ramsdellite MnO2 (space group Pnma), (100) surface, 4.5 Å film | MACE-MPA-0 (machine-learned potential) (remark: not the ground state) | surface formation energy 0.9 J m⁻²
rock-salt ZrN (space group Fm3̄m), (001) surface plane, film 9.1 angstroms in thickness | r2SCAN+rVV10 (remark: doubtful: it includes the strain energy of another functional's geometry) | surface formation energy 1.9 J m⁻²
HfZrO4 (space group I41/a), (110) surface, 3.6 Å film | MACE-MPA-0 (machine-learned potential) | surface formation energy 0.8 J m⁻²
Al1 Ga1 S3 (space group C2/m), (100) surface plane, film 7.6 angstroms in thickness | revPBE (remark: doubtful: it includes the strain energy of another functional's geometry) | surface formation energy -0.1 J m⁻²
Ta3CN2 (space group Amm2), (010) surface, 9.0 Å film | DFT-r2SCAN | surface formation energy 3.6 J m⁻²
hcp Cu, (101̄1) surface plane, film 5.9 angstroms in thickness | DFT-PBE | surface formation energy 1.4 J m⁻² [measured: Cu (Fm-3m): mean surface energy = 1.725 J/m²]
Cd2 Mg1 Se1 Te2 (space group Cm), (010) surface plane, film 11.2 angstroms in thickness | PET-OMAD-S (machine-learned potential) | surface formation energy 0.3 J m⁻²
La1 P2 Ru2 (space group I4/mmm), (101) surface plane, film 3.8 angstroms in thickness | r2SCAN+rVV10 (remark: doubtful: it includes the strain energy of another functional's geometry) | surface formation energy 1.9 J m⁻²
rutile SnO2 (space group P42/mnm), (100) surface, 7.2 Å film | DFT-r2SCAN (remark: doubtful: it includes the strain energy of another functional's geometry) | surface formation energy 1.5 J m⁻²
C54 TiGe2 (space group Fddd), (100) surface, 5.0 Å film | DFT-PBEsol | surface formation energy 1.6 J m⁻²
BeSiP2 (space group R3m), (11-20) surface, 9.0 Å film | DFT-PBEsol | surface formation energy 1.1 J m⁻²
B1 In1 N4 Sc2 (space group Cm), (010) surface plane, film 5.2 angstroms in thickness | PET-OMat-S (machine-learned potential) (remark: doubtful: the cells may differ in a second way, such as a distortion that only some of them made, so their differences needn't come from the stated change) | surface formation energy 1.0 J m⁻²
Se1 Te8 (space group C2), (100) surface plane, film 11.1 angstroms in thickness | DFT-PBEsol | surface formation energy 0.2 J m⁻²
γ-TeO₂ (space group P2₁2₁2₁), (001) surface plane, film 17.6 angstroms in thickness | WC (remark: doubtful: it includes the strain energy of another functional's geometry) | surface formation energy 0.6 J m⁻²
ordered Cs₀.₅K₀.₅F (space group P4/mmm), (110) surface plane, film 11.7 angstroms in thickness | PBE+D3 | surface formation energy 0.2 J m⁻²
cinnabar-type CdTe, (101̄0) surface plane, film 9.3 angstroms in thickness | SevenNet-l3i5 (machine-learned potential) | surface formation energy 0.2 J m⁻²